According to DFT-r2SCAN, monoclinic Ni3PdSi4 (P21/m) has a smallest principal value of the phonon-limited resistivity tensor at 300 K of 12.20 uOhm cm.

At the DFT-HSE06 level, Ra5Ga6O14 (Cmc21) shows a heat of formation of -2.3 eV/atom.

At the Boltzmann equation in PET-MAD, on a structure that the potential relaxed and DFT didn't level, monoclinic Cu2GaS3 (Cc) (temperature: 300) (remark: without scattering by electrons; metallic, and in good metals electrons carry most of the heat; the lattice part leaves out scattering by electrons, so may be too high) shows a mean lattice thermal conductivity κ_L at 300 K (BTE, machine learning potential) of 14.23 W/m-K, a lattice thermal conductivity (LTC) along the highest-LTC direction, MLFF-based BTE, 300 K of 15.84 W/m-K, a min. principal κ_L (300 K, BTE, MLIP) of 12.41 W/m-K, a max-to-min anisotropy ratio of the phonon thermal conductivity at 300 K from BTE calculations with a machine-learned force field of 1.28, a mean lattice contribution to the thermal conductivity at 300 K with all elements monoisotopic (Boltzmann equation, machine-learnt potential) of 14.39 W/m-K and a κ_L along a at 300 K (MLIP, BTE) of 15.26 W/m-K.

At the r2SCAN+rVV10 with independent particles and HSE06's gap, at long wavelengths level, chalcopyrite MgSiP2 shows an IPA birefringence Δn(0) in the static limit of 0.020 and a zero-frequency IPA refractive index n(0) of 2.77.

At the DFT-HSE06 level, monoclinic LiAlAs2O7 (C2) shows a computed minimum vertical gap between the valence and conduction bands of 5.70 eV.

At the DFT-r2SCAN level, monoclinic Ge3Te4 (C2/m) shows a mean atomic volume of 32 Å3/atom.

At the DFT-r2SCAN level, orthorhombic MgHf2O5 (Cmcm) shows a mean atomic volume of 13 Å3/atom.

At the DFT-r2SCAN level, trigonal ScTi2N3(01-12) (P-3m1) shows a work function Φ of 2.5 eV.

According to DFT-r2SCAN, tetragonal NaAlGe (P4/nmm) has a mass per unit volume of 3.23 g/cm^3, an energy relative to competing phases of -121 meV per atom, a cohesive energy of 3.12 eV/atom and a DOS(E_F) of 0.10 per eV per atom.

According to DFT-r2SCAN, tetragonal Pt5ZnP (P4/mmm) has a transport spin polarisation P_t (negative for minority spin) of 0.00 %, a lowest intraband plasma frequency over all polarization directions of 4.24 eV, an intraband plasma frequency maximised over crystal directions of 4.35 eV, a resistivity–MFP product of 15.0 10⁻¹⁶ Ω m², a minimum ρλ over the transport axes of 14.8 10⁻¹⁶ Ω m² and a ρ_0λ along the worst transport axis of 15.3 10⁻¹⁶ Ω m².

According to DFT-PBEsol, Ti2Si2O7 (C2/m) has a modulus of elasticity in shear of 78 GPa and a tensile modulus of 203 GPa.

According to GLLB-SC, Ba3Sr3Bi2N2 (P63/mmc) has a computed E_g,dir − E_g (GLLB-SC) of 0.00 eV.

According to r2SCAN+U, Ag2CuGaO4 (P2/m) has a bulk modulus B_0 of 155 GPa.

At the DFT-r2SCAN level, rhombohedral Sc2ZrCo9(0001) (R-3m) shows a work function Φ of 3.0 eV.

According to r2SCAN with independent particles and HSEsol's gap, Rb2CdSnS4 (I-42m) (gap: own, wavelength: 589, thickness: 500) has a spread in the absorption edge across light polarizations of 0.55 eV, an absorption coefficient at 589 nm of 0.00 per μm, a theoretical maximum solar cell efficiency for a film 500 nm thick of 2.3 %, an independent-particle electronic dielectric constant of 4.62 and an Abbe value of 15.5.

At the r2SCAN+DMFT at 600 K with a fixed double counting, paramagnetic, from the conductivity under 0.5 eV level, hexagonal TaFeB (P-62m) shows a plasma energy from the DMFT conductivity integrated up to 0.5 eV of 3.46 eV.

According to DFT-HSE06, PaCl5 (C2/c) has a computed band gap E_g of 3.8 eV.

At the r2SCAN+rVV10 level, monoclinic V2O3(SeO4)2 (C2/c) shows a mass per unit volume of 3.84 g/cm^3, an energy relative to competing phases of 25 meV per atom and a cohesive energy of 4.58 eV/atom.

At the DFT-r2SCAN level, MoPt3 (Pmmn) shows a mean atomic volume of 15 Å3/atom.

At the DFT-PBEsol level, orthorhombic La3Sb2Te (Immm) shows a bulk modulus B_0 of 59 GPa.

According to optB86b-vdW, tetragonal W2Si (I4/mcm) has a heat of formation of -0.1 eV/atom.

According to DFT-r2SCAN, orthorhombic MnFe4 (Fmmm) has a maximum local magnetic moment of 3.25 μB, a net magnetization of 0.00 T, an unsigned degree of spin polarisation at E_F of 0.00 % and an energy by which FM order is favored over the best competing order of -9 meV per magnetic atom.

At the DFT-r2SCAN level, orthorhombic Nb3B4(001) (Immm) shows a work function Φ of 3.9 eV. Experiment gives Nb3B4 (Immm) a work function of 3.89 eV (298 K).

According to BSE on r2SCAN, monoclinic La2MgNiO6 (C2/m) has an O K-edge linear dichroism of 2.56 Mb and a BSE core-exciton binding energy of the first O K-edge peak of 1.5 eV.